Calculated properties

PBE+U gives CuHgMnF6 (space group P-31c) a largest spin moment on one atom of 4.630 μB. r²SCAN gives monoclinic Bi6Fe2O18Ti3 (space group Cm) a largest spin moment on one atom of 4.130 μB.